Computed values

| compound | space group | case | method | remark | result |
|---|---|---|---|---|---|
| CuIn4AlO8 | F-43m | - | DFT (r2SCAN) | - | N(E) within ~0.4 eV of E_F 0.388 states/eV per atom; degree of spin polarisation around E_F -37.58 %; highest spin magnetic moment among all atomic sites 0.177 μ_B |
| SrRhNiGa2 | I-4m2 | - | DFT-PBEsol | - | N(E) within ~0.4 eV of E_F 0.451 states/eV per atom |
| TiSiNbGe3 | C2 | neutral Ge vacancy (next to 6 Ge, 2 Nb, 3 Si and 3 Ti), 36-atom cell | DFT (r2SCAN) | - | N(E) within ~0.4 eV of E_F 0.334 states/eV per atom |
| A15 Mo3Sn | - | Pb_Sn, 1 in 8 | BEEF-vdW | - | N(E) within ~0.4 eV of E_F 0.602 states/eV per atom |
| Pd8Zn2Sb | C2/m | - | DFT-PBEsol | - | N(E) within ~0.4 eV of E_F 0.486 states/eV per atom; Hill-averaged shear modulus G_H 46.99 GPa; isotropic Young's modulus in the Voigt–Reuss–Hill (VRH) scheme 129.4 GPa; Poisson's ratio ν_H in the Hill approximation 0.377; aggregate compressional wave velocity V_P 4.598 km s⁻¹; isotropic aggregate V_S 2.042 km s⁻¹ |
| MgTi3C | Pm-3m | Ag_Mg, 1 in 7 | DFT (LDA) | - | N(E) within ~0.4 eV of E_F 0.696 states/eV per atom |
| YbCuSb | P63/mmc | V_Yb×, 24-atom cell | MVS | doubtful | N(E) within ~0.4 eV of E_F 0.343 states/eV per atom |
| NbVW2 | F-43m | - | optB88-vdW | - | N(E) within ~0.4 eV of E_F 0.855 states/eV per atom |
| Hf3RhCo2Al3 | P31m | Al_Co×, 27-atom cell | HISS | - | N(E) within ~0.4 eV of E_F 0.344 states/eV per atom |
| Y2RuIr3Si4 | P-4m2 | - | rMS-RPBEl | - | N(E) within ~0.4 eV of E_F 0.488 states/eV per atom |
| La3Ag3Zn8 | C2/m | - | vdW-DF | - | N(E) within ~0.4 eV of E_F 0.564 states/eV per atom |
| B2 PdAl | Pm-3m | Ge_Pd, 1 in 16 | DFT (r2SCAN) | - | N(E) within ~0.4 eV of E_F 0.283 states/eV per atom |
| ZrNbN2 | P63mc | H_i×, 32-atom cell | r2SCAN+D3(BJ) | - | N(E) within ~0.4 eV of E_F 0.333 states/eV per atom |
| C14 Laves phase KAg2 | - | - | DFT (LDA) | - | N(E) within ~0.4 eV of E_F 0.265 states/eV per atom |
| ZrPt5As | P4/mmm | neutral Pt-on-Zr antisite, 28-atom cell | hybrid DFT (HSE06) | - | N(E) within ~0.4 eV of E_F 0.278 states/eV per atom |
| Hf3Zr3Ti2N8 | Cm | neutral N vacancy (next to 2 Hf, 2 Ti and 2 Zr), 48-atom cell | DFT (r2SCAN) | - | N(E) within ~0.4 eV of E_F 0.365 states/eV per atom |
| La2Pd3Zn4Al | P-4m2 | neutral La-on-Pd antisite (8-fold site), 30-atom cell | DFT-PBEsol | - | N(E) within ~0.4 eV of E_F 0.542 states/eV per atom |
| Cd4Pt4SiGe3 | Pm | - | OFR2 | - | N(E) within ~0.4 eV of E_F 0.327 states/eV per atom |
| TaIr | Pmma | Au_Ir (site 1 of 2), 1 in 12 | DFT (LDA) | - | N(E) within ~0.4 eV of E_F 0.756 states/eV per atom |
| Sc3Zn2In | P4/mmm | Mg_In, 25% Mg | hybrid DFT (HSE06) | - | N(E) within ~0.4 eV of E_F 0.523 states/eV per atom |
| CaY3 | P-6m2 | - | HISS | - | N(E) within ~0.4 eV of E_F 1.298 states/eV per atom |
| Co3Cu4Al7 | P4/mmm | - | PBEsol+SOC | doubtful | N(E) within ~0.4 eV of E_F 0.386 states/eV per atom; highest spin magnetic moment among all atomic sites 0.512 μ_B; largest magnitude of the atomic orbital moment μ_L 0.022 μ_B |
| Ti4AlC3 | P63/mmc | Ni_Al, 25% Ni | DFT-PBEsol | - | N(E) within ~0.4 eV of E_F 0.317 states/eV per atom |
| hcp Ru | P63/mmc | - | BEEF-vdW | - | N(E) within ~0.4 eV of E_F 0.836 states/eV per atom |
| Ti2InN | P63/mmc | Ga_In, 1 in 8 | DFT (r2SCAN) | - | N(E) within ~0.4 eV of E_F 0.494 states/eV per atom |
| Mg6InAl | P4/mmm | V_In×, 32-atom cell | DFT (LDA) | - | N(E) within ~0.4 eV of E_F 0.402 states/eV per atom |
| Ca3Mg2Ag | P4/mmm | neutral Ca vacancy (13-fold site), 24-atom cell | DFT (r2SCAN) | - | N(E) within ~0.4 eV of E_F 0.710 states/eV per atom |
| FePd2Ni5 | Pbam | - | HISS | doubtful: the cells may be in different spin or electronic states, so their differences needn't come from the stated change | N(E) within ~0.4 eV of E_F 0.249 states/eV per atom; degree of spin polarisation around E_F -27.01 %; highest spin magnetic moment among all atomic sites 3.413 μ_B |
| Hf5Si3 | P63/mcm | - | DFT (LDA) | - | N(E) within ~0.4 eV of E_F 0.500 states/eV per atom |
| Ir2ZnAl | P4/mmm | Mn_Ir, 1 in 16 | DFT-PBEsol | - | N(E) within ~0.4 eV of E_F 0.263 states/eV per atom; degree of spin polarisation around E_F -7.81 %; net spin magnetisation per cell 3.54 μ_B; highest spin magnetic moment among all atomic sites 3.229 μ_B |
| Sc3Pd4Ag | R-3m | - | OFR2 | - | N(E) within ~0.4 eV of E_F 0.590 states/eV per atom |
| Nb4VN5 | P-6m2 | C_N (site 2 of 3), 1 in 20 | hybrid DFT (HSE06) | - | N(E) within ~0.4 eV of E_F 0.155 states/eV per atom |